Computed values

Formula  System  Method  Remark  Gibbs energy barrier ΔG‡ from separated reactants, new Si-O and H-O bonds, cleaved Si-H and O-O bonds and H transfer, 25 °C [kJ/mol]
Si cluster model Si(SiH₃)₃-H undergoing Si-H oxidation by peroxyacetic acid in water  one-step oxidation, [etchant] = 1 M, 3 extra explicit H2O  LC-ωPBE-D3(BJ)/SMD//B3LYP-D4  this method missed its lab check  163.0